DFT results

ordered Ga0.25Al0.75P in #215, ruthenium incorporated on the aluminum sublattice, alloy with ordered site occupancies | r2SCAN | d_NN(Ru–P) at q = +1: 2.29 Å | Ru dopant offset from the lattice site at q = +1: 0.01 Å | d_NN(Ru–P) at q = 0: 2.30 Å | Ru dopant offset from the lattice site at q = 0: 0.07 Å | d_NN(Ru–P) at q = -2: 2.34 Å | Ru dopant offset from the lattice site at q = -2: 0.01 Å